First-principles data

At the ωB97M-V/SMD//B3LYP-D4 with 12 explicit outer waters level, [Cu(S₂O₃)(H₂O)₃]⁻(aq) (roughly seesaw, singlet, ligand bound by 1 S; ligand, in any protonation state: thiosulfate) shows a total intrinsic atomic orbital charge on the outer waters of -0.12 e. According to ωB97M-V/SMD//B3LYP-D4 with 12 explicit outer waters, aqueous [Cu(CH4N2O)(H2O)5]²⁺ (octahedral, doublet, ligand bound by 1 carbonyl O; ligand, in any protonation state: urea) has a total intrinsic atomic orbital charge on the outer waters of 0.54 e. According to ωB97M-V/SMD//B3LYP-D4 with 12 explicit outer waters, [MnF(OH)(H₂O)₄]⁺(aq) (OC-6 geometry, quintet) has a total intrinsic atomic orbital charge on the outer waters of 0.37 e. At the ωB97M-V/SMD//B3LYP-D4 with 12 explicit outer waters level, [Zn(C₄H₂O₄)(H₂O)₅] (solvent: water) (octahedral, singlet, ligand bound by 1 carboxyl O; ligand, in any protonation state: maleate) shows a total intrinsic atomic orbital charge on the outer waters of 0.03 e. At the ωB97M-V/SMD//B3LYP-D4 with 12 explicit outer waters level, [BiCl₄(H₂O)₂]⁻(aq) (octahedrally coordinated, singlet spin state) shows a total intrinsic atomic orbital charge on the outer waters of -0.09 e. According to ωB97M-V/SMD//B3LYP-D4 with 12 explicit outer waters, aqueous [Pt(NH2OH)(H2O)3]²⁺ (square planar, singlet, ligand bound by 1 amine N, protonated at O on N; ligand, in any protonation state: hydroxylamine) has a total intrinsic atomic orbital charge on the outer waters of 0.66 e. At the ωB97M-V/SMD//B3LYP-D4 with 12 explicit outer waters level, the [In(NH₃)₆]³⁺ complex in water (octahedrally coordinated, singlet spin state) shows a total intrinsic atomic orbital charge on the outer waters of 0.29 e. At the ωB97M-V/SMD//B3LYP-D4 with 12 explicit outer waters level, [Mn(C₂H₂N₃)(H₂O)₅]⁺(aq) (octahedral, sextet, ligand bound by 1 ring N; ligand, in any protonation state: 1,2,4-triazole) shows a total intrinsic atomic orbital charge on the outer waters of 0.39 e. At the ωB97M-V/SMD//B3LYP-D4 with 12 explicit outer waters level, [Zr(C₃H₃O₄)(OH)(H₂O)₅]2+ in water (dodecahedral, singlet, ligand bound by 2 carboxyl O, protonated at carboxyl O; ligand, in any protonation state: malonate) shows a total intrinsic atomic orbital charge on the outer waters of 0.60 e. According to ωB97M-V/SMD//B3LYP-D4 with 12 explicit outer waters, [MoO₂(C₂H₄NO₂)(C₂H₅NO₂)(OH)] (solvent: water) (octahedral, singlet, ligand bound by 1 amine N and 2 carboxyl O, protonated at amine N; ligand, in any protonation state: glycinate) has a total intrinsic atomic orbital charge on the outer waters of -0.09 e. At the ωB97M-V/SMD//B3LYP-D4 with 12 explicit outer waters level, [ScF₂(H₂O)₄]⁺(aq) (octahedrally coordinated, singlet spin state) shows a total intrinsic atomic orbital charge on the outer waters of 0.49 e. According to ωB97M-V/SMD//B3LYP-D4 with 12 explicit outer waters, aqueous [SnCl2(OH)]⁻ (trigonal pyramidal, singlet) has a total intrinsic atomic orbital charge on the outer waters of -0.31 e. According to ωB97M-V/SMD//B3LYP-D4 with 12 explicit outer waters, [Ru(C₄H₅O₆)(H₂O)₄]2+ in water (octahedral, doublet, ligand bound by 1 alcohol O and 1 carboxyl O, protonated at alcohol O and carboxyl O ×2; ligand, in any protonation state: L-tartrate) has a total intrinsic atomic orbital charge on the outer waters of 0.90 e. According to ωB97M-V/SMD//B3LYP-D4 with 12 explicit outer waters, [TiO(C₇H₃NO₄)(H₂O)₃] (solvent: water) (pentagonal bipyramidal, singlet, ligand bound by 2 carboxyl O and 1 ring N; ligand, in any protonation state: dipicolinate) has a total intrinsic atomic orbital charge on the outer waters of 0.05 e. At the ωB97M-V/SMD//B3LYP-D4 with 12 explicit outer waters level, [Mg(HO₂)(OH)(H₂O)₄] (solvent: water) (octahedral, singlet, ligand bound by 1 O, protonated at O; ligand, in any protonation state: peroxide) shows a total intrinsic atomic orbital charge on the outer waters of -0.08 e. According to ωB97M-V/SMD//B3LYP-D4 with 12 explicit outer waters, aqueous [Sb(C4H4O6)(OH)(H2O)2] (square pyramidal, singlet, ligand bound by 1 alcohol O and 1 carboxyl O, protonated at alcohol O and carboxyl O; ligand, in any protonation state: L-tartrate) has a total intrinsic atomic orbital charge on the outer waters of 0.10 e. At the ωB97M-V/SMD//B3LYP-D4 with 12 explicit outer waters level, [Fe(NH₂OH)(OH)(H₂O)₄]⁺(aq) (octahedral, quintet, ligand bound by 1 amine N, protonated at O on N; ligand, in any protonation state: hydroxylamine) shows a total intrinsic atomic orbital charge on the outer waters of 0.16 e. At the ωB97M-V/SMD//B3LYP-D4 with 12 explicit outer waters level, [GeF₃(OH)(H₂O)₂] (solvent: water) (octahedrally coordinated, singlet spin state) shows a total intrinsic atomic orbital charge on the outer waters of 0.30 e. According to ωB97M-V/SMD//B3LYP-D4 with 12 explicit outer waters, [TeO(C₂O₄)(OH)₃]⁻(aq) (octahedral, singlet, ligand bound by 2 carboxyl O; ligand, in any protonation state: oxalate) has a total intrinsic atomic orbital charge on the outer waters of -0.10 e. According to ωB97M-V/SMD//B3LYP-D4 with 12 explicit outer waters, [VCl(OH)₃(H₂O)]⁻(aq) (trigonal bipyramidal, triplet) has a total intrinsic atomic orbital charge on the outer waters of -0.32 e. According to ωB97M-V/SMD//B3LYP-D4 with 12 explicit outer waters, [Al(C₂H₃O₂)₂(H₂O)₄]⁺(aq) (octahedral, singlet, ligand bound by 2 carboxyl O; ligand, in any protonation state: acetate) has a total intrinsic atomic orbital charge on the outer waters of 0.37 e. At the ωB97M-V/SMD//B3LYP-D4 with 12 explicit outer waters level, [Mn(HO₂)₂(H₂O)₄] (solvent: water) (octahedral, sextet, ligand bound by 2 O, protonated at O ×2; ligand, in any protonation state: peroxide) shows a total intrinsic atomic orbital charge on the outer waters of 0.01 e. According to ωB97M-V/SMD//B3LYP-D4 with 12 explicit outer waters, [TeCl(OH)₃(H₂O)₂] (solvent: water) (octahedrally coordinated, singlet spin state) has a total intrinsic atomic orbital charge on the outer waters of 0.13 e. According to ωB97M-V/SMD//B3LYP-D4 with 12 explicit outer waters, aqueous [Ta(H3SiO4)2(OH)3(H2O)] (octahedral, singlet, ligand bound by 2 O, protonated at O ×6; ligand, in any protonation state: silicate) has a total intrinsic atomic orbital charge on the outer waters of 0.21 e.